Computed values

the reaction CF3C(O)O* → CF2C(O)O* + F* on Ir(100)
functional: rev-vdW-DF2
C-F distance in the transition state (breaking bond): 1.99 Å
magnitude of the transition state's imaginary frequency (rigid slab): 256 cm-1
net Bader charge on the adsorbate in the transition state: -0.85 e
zero-point correction to the forward barrier: -0.08 eV